{"formula": "wurtzite GaN", "sg": "P63mc", "case": "Mn on Ga's site, charge +1, spin 3/2, about Cs symmetry, nucleus: Ga with 4 N at 1.93 to 2.00 Å, 3.16 Å from the atom with the most spin, mean of 2 alike", "xc": "DFT-HSE06", "⁶⁹Ga quadrupole coupling constant [MHz]": 16.0, "EFG asymmetry (Vxx − Vyy)/Vzz": 0.20, "N↑ − N↓ in the atom's Voronoi cell [electrons]": 0.004, "atomic s spin population ρs (PAW sphere) [electrons]": 0.002, "p contribution to the site's PAW-sphere spin magnetisation [electrons]": 0.002}
{"formula": "monoclinic gallium oxide", "case": "zinc at the gallium position neighboring tin at the gallium position, charge +1, spin 1/2, on the Ga site with 4 O at a mean 1.84 Å and the Ga site with 6 O at a mean 2.00 Å, about Cs symmetry, nucleus: Ga with 6 O at 1.88 to 2.10 Å, 4.36 Å from the atom with the most spin, mean of 2 alike", "xc": "PBEsol on HSE06 geometries", "remark": "the sign means little, as η is near 1", "⁶⁹Ga quadrupole coupling constant [MHz]": 15.8}